First-principles data

Task: estimate the MACE-MPA-0 (machine-learned potential) result for Y2GeSiO7 in Pm, No. 6 (biaxial ε∥ = -2%, (001) plane).
Answer: ΔE vs. the undeformed cell 6.977 meV/atom and mean in-plane normal stress in the tension-positive convention -4.117 GPa

Task: estimate the PET-OMat-S (machine-learned potential) result for HfTi2N3 in Immm, No. 71 (+1.2% strain applied along the [100] axis).
Answer: ΔE vs. the undeformed cell 1.617 meV/atom and applied uniaxial stress (σ > 0 for tension) 4.140 GPa

Q: What does PET-MAD-S 1.6 (machine-learned potential) give for RbSn2P3O12 in R-3, No. 148 (-0.8% strain applied along the [0001] axis)?
A: The ΔE vs. the undeformed cell is 0.343 meV/atom and the applied uniaxial stress (σ > 0 for tension) is -1.039 GPa.

Task: estimate the GFN1-xTB (tight binding) result for ordered Hf0.125Ti0.875N in P2/m, No. 10 (biaxial ε∥ = -1%, (100) plane).
Answer: ΔE vs. the undeformed cell 1.930 meV/atom and mean in-plane normal stress in the tension-positive convention -4.152 GPa

Q: What does DFT (PBEsol) give for YScIn2N4 in R-3m, No. 166 (uniaxial strain ∥ [11-20]: -4.5%, transverse dimensions constant)?
A: The ΔE vs. the undeformed cell is 30.92 meV/atom and the applied uniaxial stress (σ > 0 for tension) is -18.33 GPa.

Task: estimate the DFT (PBE) result for GaAl5N6 in P31m (-2% biaxial strain in the (11-20) plane).
Answer: ΔE vs. the undeformed cell 10.98 meV/atom and mean in-plane normal stress in the tension-positive convention -8.143 GPa

Q: What does revPBE+D3(BJ) give for 3C-GeC ((001) in-plane biaxial strain of +2%, no out-of-plane cell relaxation)?
A: The ΔE vs. the undeformed cell is 12.35 meV/atom and the mean in-plane normal stress in the tension-positive convention is 8.006 GPa.

Task: estimate the PET-OMat-S+D3(BJ) (machine-learned potential) result for high tridymite (SiO2) (biaxial ε∥ = +2.4%, (0001) plane).
Answer: ΔE vs. the undeformed cell 16.80 meV/atom and mean in-plane normal stress in the tension-positive convention 6.419 GPa